At the PET-OMAD-S (machine-learned potential) level, Mg2RuGa (P63/mmc) shows a G_Hill of 38.23 GPa, a Young's modulus E in the Hill approximation of 100.3 GPa, a C11 of 162.4 GPa, a C12 of 95.94 GPa, a C13 of 53.78 GPa and a C33 of 107.4 GPa.
At the PET-OMat-S (machine-learned potential) level, Ba1 Co3 O4 (Cmmm) shows a G_Hill of 37.91 GPa, a Young's modulus E in the Hill approximation of 94.31 GPa, a ν (Hill average) of 0.244, a polycrystalline longitudinal elastic wave velocity vl of 4.727 km s⁻¹, a polycrystalline transverse sound velocity of 2.751 km s⁻¹ and a ΘD (elastic) of 363.1 K.
According to SevenNet-0 (machine-learned potential), Co7 Ru1 Ta4 (P2/m) has a G_Hill of 52.96 GPa, a Young's modulus E in the Hill approximation of 146.7 GPa, a ν (Hill average) of 0.385, a polycrystalline longitudinal elastic wave velocity vl of 4.650 km s⁻¹, a polycrystalline transverse sound velocity of 2.009 km s⁻¹ and a ΘD (elastic) of 287.0 K.
According to PET-MAD-S 1.6 (machine-learned potential), La3 Rh1 Sn2 Zn3 (P-62m) has a G_Hill of 31.01 GPa, a Young's modulus E in the Hill approximation of 78.42 GPa, a C11 of 77.47 GPa, a C12 of 32.97 GPa, a C13 of 45.20 GPa and a C33 of 112.0 GPa.
According to PET-OMAD-S (machine-learned potential), C2 Nb1 Si1 (P6_3mc) has a G_Hill of 77.75 GPa, a Young's modulus E in the Hill approximation of 205.6 GPa, a C11 of 326.0 GPa, a C12 of 100.1 GPa, a C13 of 137.6 GPa and a C33 of 334.7 GPa.
At the PET-MAD-S 1.6 (machine-learned potential) level, Hf1 N4 Nb3 (C2/m) shows a G_Hill of 187.2 GPa, a Young's modulus E in the Hill approximation of 457.4 GPa, a ν (Hill average) of 0.222, a polycrystalline longitudinal elastic wave velocity vl of 7.411 km s⁻¹, a polycrystalline transverse sound velocity of 4.431 km s⁻¹ and a ΘD (elastic) of 653.0 K.
At the MACE-MPA-0+D3(BJ) (machine-learned potential) level, Ir5 Sb5 Ta4 (I-4) shows a G_Hill of 31.68 GPa, a Young's modulus E in the Hill approximation of 89.74 GPa, a C11 of 217.5 GPa, a C12 of 159.9 GPa, a C13 of 158.0 GPa and a C33 of 221.8 GPa.
According to PET-OMAD-S+D3(BJ) (machine-learned potential), Ga6 S1 Se5 (P3m1) has a G_Hill of 23.67 GPa, a Young's modulus E in the Hill approximation of 59.17 GPa, a C11 of 101.2 GPa, a C12 of 30.14 GPa, a C13 of 15.09 GPa and a C33 of 53.84 GPa.
At the rigid-ion Morse (force field) level, Ca2TiO4 (P4122) shows a G_Hill of 38.01 GPa, a Young's modulus E in the Hill approximation of 102.4 GPa, a C11 of 203.4 GPa, a C12 of 90.29 GPa, a C13 of 97.68 GPa and a C33 of 103.5 GPa.
At the LDA+U level, Cr1 Cs2 F6 Na1 (Fm-3m) shows a G_Hill of 28.89 GPa, a Young's modulus E in the Hill approximation of 74.07 GPa, a C11 of 92.26 GPa, a C12 of 38.83 GPa, a C44 of 30.44 GPa and a largest local spin magnetic moment μ_spin of 2.800 μ_B.
According to MACE-MPA-0 (machine-learned potential), Cr1 V8 (I4/mmm) has a G_Hill of 41.16 GPa, a Young's modulus E in the Hill approximation of 115.7 GPa, a C11 of 314.4 GPa, a C12 of 148.7 GPa, a C13 of 149.4 GPa and a C33 of 316.0 GPa.
At the PET-OMat-S+D3(BJ) (machine-learned potential) level, Cd2Zn2SeTe3 (Amm2) shows a G_Hill of 16.86 GPa, a Young's modulus E in the Hill approximation of 45.04 GPa, a highest Gamma-point phonon wavenumber of the calculated cell of 188.1 cm^-1, a ΔE vs. Fmm2 order of 6.681 meV atom⁻¹, a ν (Hill average) of 0.336 and a polycrystalline longitudinal elastic wave velocity vl of 3.462 km s⁻¹.